Crystal, Symmetry, Method, Result
monoclinic GaAlO₃, Pm, PBEsol, mean nearest-neighbour (NN) distance of aluminum for a coordination number of 5 1.911 Å; mean nearest-neighbour (NN) distance of gallium for a coordination number of 5 1.971 Å
monoclinic MoHfAl₂O₈, Cm, r²SCAN, mean nearest-neighbour (NN) distance of aluminum for a coordination number of 5 1.899 Å